Within DFT-PBEsol, hexagonal Mg2Cu3Be (P63/mmc, No. 194) is found to have a modulus of rigidity of 57 GPa and a Young modulus of 144 GPa.